Computed values

Within DFT-PBEsol, the band of the rock of CH3 bonded to Si (the highest in wavenumber of 3 such; 3 modes per cell) at the reacting site before the step O-SiMe3* + MgCp2 → O-Mg(C5H5)* + Si(C5H5)Me3 (earlier: SiMe3(NMe2) binds at O-H and loses NMe2 as HNMe2) on α-cristobalite SiO2(101) with 4.9 single silanols per nm² (1.6 nm² cell) (remark: not checked against measurements; rough, from few k-points) is found to have an infrared band strength per cell, summed over the two in-plane axes of 370 km/mol.
The band of the rock of GeH3 bonded to Ge (2 modes per cell) at the reacting site after the step Ge2H6(g) → Ge2H5* + H* (at the two atoms of one dimer (bare Si and bare Si)) on otherwise H-covered Si(001)-2×1 (2.4 nm² cell) was studied in DFT-PBEsol (remark: not checked against measurements; the product may have lower forms; rough, from few k-points), where its infrared band strength per cell, summed over the two in-plane axes equals 23 km/mol.